Simulation summary

crystal & space group & case & theory & remark & result & experiment \\
\hline
Ruddlesden-Popper Ba₂ZrO₄ & - & H incorporated on the O sublattice (H_O) (next to 2 Zr), 1 in 20 & LDA & doubtful: it includes the strain energy of another functional's geometry & ΔE_sub 5.78 eV & - \\
dizirconium silicide & I4/mmm & - & SG4 & doubtful: it includes the strain energy of another functional's geometry & formation enthalpy -0.79 eV/atom & Zr2Si (I4/mcm): formation enthalpy -208.36 kJ/mol (298 K) \\
PtNi₇Ge₈ & Cm & Co incorporated on the Ni sublattice (Co_Ni) (site 4 of 5), 1 in 14 & PBEsol & - & mean density of states in a window of roughly ±0.4 eV centred on E_F 0.316 states/eV per atom & - \\
Sc₄In₂AlN₇ & Cm & neutral In vacancy defect (Vac_In) (site 2 of 2), 42-atom cell, from the pure elements & LDA & doubtful: it includes the strain energy of another functional's geometry & defect formation enthalpy ΔH_f 5.19 eV & - \\
Ta₇NbC₄ & P3m1 & - & r2SCAN & - & a 3.114 Å; c lattice constant 19.77 Å & - \\
Ni₅CuAl₄ & P4/mmm & (110) face, 8.1 Å film & PBEsol & doubtful & mean density of states in a window of roughly ±0.2 eV centred on E_F 0.534 states/eV per atom & - \\
SnGe₉Si₆ & R3m & neutral Ge vacancy defect (Vac_Ge) (site 5 of 9), 48-atom cell, from the pure elements & r2SCAN & doubtful & defect formation enthalpy ΔH_f 2.93 eV & - \\
lead tetroxide & P4₂/mbc & B incorporated on the O sublattice (B_O) (site 1 of 2), 1 in 16 & PBEsol & - & net μ_spin per cell 1 μ_B; largest local spin magnetic moment μ_spin 0.303 μ_B & - \\
Ba₅Mg₄Ga & P4/mmm & (101) face, 8.1 Å film & LDA & - & work function φ 2.83 eV & - \\
Ba₂Fe₂OSe₂F₂ & I4/mmm & (100) face, 6.2 Å film & HSE06 & - & magnetization M 0.81 μB per atom & - \\
TiRhCo₄ & F4̄3m & Zr incorporated on the Ti sublattice (Zr_Ti), 1 in 4 & r2SCAN+rVV10 & doubtful & ΔE_sub -0.14 eV & - \\
Nb₈As₃P₅ & Cmm2 & neutral Nb vacancy defect (Vac_Nb) (site 3 of 5), 32-atom cell, from the pure elements & r2SCAN+SOC & doubtful: it includes the strain energy of another functional's geometry & defect formation enthalpy ΔH_f 4.74 eV & - \\
Ca₂Mg₂Cu & R3̄m & - & PBEsol & without LO-TO splitting & highest-frequency Γ mode without LO–TO splitting 241 cm-1 & - \\
Y2RuNi3Ga4 & P-4m2 & neutral Ru-on-Y antisite, 30-atom cell & mBEEF & - & mean density of states in a window of roughly ±0.4 eV centred on E_F 0.528 states/eV per atom & - \\
SrGaTaO5 & C2/c & (010) surface, 9.2 Å film & WC & - & electron affinity 4.01 eV & - \\
Pb3SnSe4 & - & (110) film, about 12 Å thick ({100} on the underlying cubic axes) & r2SCAN & - & ionization energy 4.25 eV & - \\
Mn₂ZnO₆ & P3̄1m & (101̄1) face, 11.9 Å film & vdW-DF-cx & doubtful: it includes the strain energy of another functional's geometry & surface energy per unit area 0.76 J/m2 & - \\
Ni₂AgCuAl₆ & P3m1 & - & MACE-MPA-0 (machine-learned potential) & without LO-TO splitting & highest-frequency Γ mode without LO–TO splitting 346 cm-1 & - \\
Pt7Ag5 & P2/m & Au substituting for Ag (next to 5 Ag and 7 Pt), 1 in 10 & r2SCAN & - & a 6.334 Å; unit-cell parameter b 3.985 Å; c lattice constant 7.984 Å; average distance from the impurity site to the 12 nearest atoms 2.837 Å; ΔV/V (per-atom volumes) 0.106 % & - \\
BaCaTa₂O₆ & P4/mmm & - & r2SCAN & - & mean density of states in a window of roughly ±0.4 eV centred on E_F 0.245 states/eV per atom & - \\
Mg₂ScCu & I4/mmm & (100) face, 4.5 Å film & r2SCAN & - & surface energy per unit area 1.09 J/m2 & - \\
rock-salt yttrium monosulphide & - & (001) face, 16.4 Å film & PBEsol & - & mean density of states in a window of roughly ±0.2 eV centred on E_F 0.396 states/eV per atom & - \\
NbV₂Mo & P4/mmm & (110) face, 4.3 Å film & HSE06 & - & mean density of states in a window of roughly ±0.2 eV centred on E_F 1.129 states/eV per atom & - \\
Gd₂CoAl₄Ge₂ & I4/mmm & (101) face, 8.0 Å film & HSE12s & - & mean density of states in a window of roughly ±0.2 eV centred on E_F 0.264 states/eV per atom; spin polarisation near the Fermi level 10.23 %; largest local spin magnetic moment μ_spin 7.190 μ_B & - \\